At the GFN1-xTB (tight binding) level, SiGe (space group Pmm2) (+3% biaxial strain in the (001) plane) shows a lowest zone-center optical phonon frequency (negative if imaginary) of 64.86 cm⁻¹.
According to GFN1-xTB (tight binding), beta1-Ni3Si has a lowest zone-center optical phonon frequency (negative if imaginary) of -43.29 cm⁻¹.
According to MACE-MPA-0 (machine-learned potential), hexagonal W4AlC3 (tungsten aluminum carbide) (space group P6_3/mmc, hexagonal) has a lowest zone-center optical phonon frequency (negative if imaginary) of 34.55 cm⁻¹.
According to GGA-PBEsol, orthorhombic In3PAs2 (space group Imm2, orthorhombic) has a lowest zone-center optical phonon frequency (negative if imaginary) of 53.51 cm⁻¹.
According to GGA-PBE, tetragonal Au3Cl2Br (space group I4/mmm, tetragonal) has a lowest zone-center optical phonon frequency (negative if imaginary) of 16.25 cm⁻¹.
According to GGA-PBE, orthorhombic intermetallic TaAg (space group Cmmm, orthorhombic) (using the WAg cell parameters) has a lowest zone-center optical phonon frequency (negative if imaginary) of -54.95 cm⁻¹.
At the PET-OMat-S (machine-learned potential) level, a sheet of GeSSe (+3% biaxial strain in its plane) shows a lowest zone-center optical phonon frequency (negative if imaginary) of 125.7 cm⁻¹.
At the PET-OMat-S (machine-learned potential) level, orthorhombic intermetallic Fe7Co (space group Cmmm, orthorhombic) shows a lowest zone-center optical phonon frequency (negative if imaginary) of 55.63 cm⁻¹.
According to PET-OMAD-S (machine-learned potential), InGaAl2Sb4 (space group Pmm2) (at 2 GPa) has a lowest zone-center optical phonon frequency (negative if imaginary) of 38.63 cm⁻¹.
According to r²SCAN, trigonal Ga3InSb4 (gallium indium antimonide) (space group P3m1, trigonal) has a lowest zone-center optical phonon frequency (negative if imaginary) of 30.34 cm⁻¹.
According to rev-vdW-DF2, NiHg4 (space group Im-3m) (at 6 GPa) has a lowest zone-center optical phonon frequency (negative if imaginary) of 20.22 cm⁻¹.
According to r²SCAN, trigonal SnSi3 (tin silicide) (space group P3m1, trigonal) (under uniaxial strain of +3.6% in the [1-100] direction, other dimensions fixed) has a lowest zone-center optical phonon frequency (negative if imaginary) of 76.33 cm⁻¹.